Simulation summary

[rev-vdW-DF2] amorphous SiO2 with 4.1 OH per nm², band of the C-C stretch of CH3 bonded to C (mixed with the C-C stretch of CH2 bonded to C and Si; one mode per cell) at the reacting site after the step O-H* + Si(nPr)Cl3 → O-Si(nPr)Cl2* + HCl, 1.5 nm² cell (remark: not checked against measurements; one small patch, and a learned potential made the glass; the product may have lower forms): integrated IR absorption intensity per cell, polarised along the surface normal = 0.0 km/mol
[PBEsol] (NH₂ + H)/Si(100)-(2×1) with one pair on every dimer and all pairs oriented alike along the row, band of the antisymmetric N-H stretch of NH2 bonded to Hf and Si (one mode per cell) at the reacting site after the step N-H* + Hf(NEtMe)4 → N-Hf(NEtMe)3* + HNEtMe, cell covering 1.2 square nanometres (remark: not checked against measurements; the product may have lower forms): integrated IR absorption intensity per cell, polarised along the surface normal = 0.0 km/mol
[rev-vdW-DF2] β-Si₃N₄(0001) covered with NH₂ (6.0 nm⁻²) and NH (6.0 nm⁻²), band of the scissor of NH2 bonded to Si (the lower in wavenumber of 2 such; 2 modes per cell) at the reacting site after the step Ru(chd)(CO)3 → Ru(chd)(CO)2* + CO (chd = 1,3-cyclohexadiene), cell covering 1.5 square nanometres (remark: not checked against measurements; the product may have lower forms): integrated IR absorption intensity per cell, polarised along the surface normal = 24 km/mol